crystal, space group, method, DD-r2SCANH minimum direct gap minus fundamental gap [eV]
Ag1 F6 K1 Pd1, P3m1, DD-r²SCANH with spin-orbit coupling, 0.09
Lu2TeO6 (lutetium tellurate), P21212, DD-r²SCANH with spin-orbit coupling, 0.19
ThTi2O6, C2/m, DD-r²SCANH with spin-orbit coupling, 0.24
Ba1 Hg1 O2, R-3m, DD-r²SCANH with spin-orbit coupling, 0.00
AlPO4, C2, DD-r²SCANH, 0.00
Bi1 Nb1 O6 Si1, P312, DD-r²SCANH with spin-orbit coupling, 0.13
Ca2ZnWO6, P21/c, DD-r²SCANH with spin-orbit coupling, 0.02
Ag6 F14 Zr1, C2/m, DD-r²SCANH with spin-orbit coupling, 0.08